DFT results

[r2SCAN meta-GGA] cubic PtAl₂ intermetallic (Fm3̄m), S at a vacancy trap on the Pt sublattice (remark: not checked against measurements; the lowest interstitial has a host atom off its site, which may take a high barrier to reach; in the undisturbed crystal it would dissolve less, bind to vacancies much more strongly and perhaps move faster): log10 of the vacancy-to-host-atom ratio at which half of the sulfur is trapped at 100 °C = -33.1, log10 of the vacancy-to-host-atom ratio at which half of the sulfur is trapped at 400 °C = -18.4, log10 of the vacancy-to-host-atom ratio at which half of the sulfur is trapped at 800 °C = -11.5
[r²SCAN+rVV10 on rescaled r²SCAN geometries] tetragonal TiAl₃ intermetallic (I4/mmm), S at a vacancy trap on the Ti sublattice (remark: not checked against measurements): log10 of the vacancy-to-host-atom ratio at which half of the sulfur is trapped at 100 °C = -38.0, log10 of the vacancy-to-host-atom ratio at which half of the sulfur is trapped at 400 °C = -21.7, log10 of the vacancy-to-host-atom ratio at which half of the sulfur is trapped at 800 °C = -14.2
[PBEsol on rescaled r²SCAN geometries] trigonal Ni₂Al₃ intermetallic (P3̄m1), S at a vacancy trap on the Al sublattice, the lowest of the inequivalent Al sites (remark: not checked against measurements; the lowest interstitial has a host atom off its site, which may take a high barrier to reach; in the undisturbed crystal it would dissolve less, bind to vacancies more strongly and perhaps move faster; includes the vacancy's move to another kind of site): log10 of the vacancy-to-host-atom ratio at which half of the sulfur is trapped at 100 °C = -40.3, log10 of the vacancy-to-host-atom ratio at which half of the sulfur is trapped at 400 °C = -22.5, log10 of the vacancy-to-host-atom ratio at which half of the sulfur is trapped at 800 °C = -14.3
[RPBE on rescaled r²SCAN geometries] cubic TiC (titanium carbide) (Fm3̄m), S at a vacancy trap on the C sublattice (remark: not checked against measurements; the lowest interstitial has a host atom off its site, which may take a high barrier to reach; in the undisturbed crystal it would dissolve less, bind to vacancies much more strongly and perhaps move faster): log10 of the vacancy-to-host-atom ratio at which half of the sulfur is trapped at 100 °C = -47.0, log10 of the vacancy-to-host-atom ratio at which half of the sulfur is trapped at 400 °C = -25.5, log10 of the vacancy-to-host-atom ratio at which half of the sulfur is trapped at 800 °C = -15.5
[RPBE on rescaled r²SCAN geometries] IrSi (Pnma), S trapped at a vacancy of Ir (remark: not checked against measurements): log10 of the vacancy-to-host-atom ratio at which half of the sulfur is trapped at 100 °C = -30.7, log10 of the vacancy-to-host-atom ratio at which half of the sulfur is trapped at 400 °C = -17.4, log10 of the vacancy-to-host-atom ratio at which half of the sulfur is trapped at 800 °C = -11.2
[r2SCAN meta-GGA] orthorhombic Mo₂C (molybdenum carbide) (Pbcn), S at a vacancy trap on the Mo sublattice (remark: not checked against measurements; the lowest interstitial has a host atom off its site, which may take a high barrier to reach; in the undisturbed crystal it would dissolve less, bind to vacancies more strongly and perhaps move faster): log10 of the vacancy-to-host-atom ratio at which half of the sulfur is trapped at 100 °C = -38.9, log10 of the vacancy-to-host-atom ratio at which half of the sulfur is trapped at 400 °C = -21.7, log10 of the vacancy-to-host-atom ratio at which half of the sulfur is trapped at 800 °C = -13.7